Computed values

## RbBS2 [R-3c]
r2SCAN+rVV10 results
electron effective mass in the ab plane: 2.8 m_e
electron effective mass along c: 3.8 m_e